ScPtCuSn (F-43m, No. 216) by PBEsol => formation enthalpy -0.71 eV per atom